DFT results

crystal; case; method; remark; In 1s XPS binding energy shift (initial-state approximation) referenced to the mean of all In sites in the defect-free film [eV]; initial-state chemical shift of the In 1s XPS binding energy from the same atom's defect-free value [eV]
melt-quenched amorphous InGaZnO₄ (quench rate 270 K/ps); "In atom (with a share of the trapped electrons; neighbours O at 2.14, 2.20, 2.23 and 2.23 Å; nearest metal Zn at 2.58 Å; 1.97 Å from the defect) at an O vacancy holding one H (charge -1; as H on metal; the missing O was bonded to 1 In, 1 Ga and 1 Zn; nearest metals Zn at 1.6 Å, In at 2.0 Å, Ga at 2.5 Å, Zn at 3.1 Å and Zn at 3.5 Å)"; DFT-r2SCAN; "not checked against measurements; a learned potential made the glass; it may ionize in a larger cell; metals trap two of the electrons, and in HSE06 such forms are almost never as stable as charge +1; includes a lasting rearrangement of the glass; without the cell's charged background, about 0.2 eV higher per unit of positive charge; with the core hole its sign may differ"; -0.25; 0.10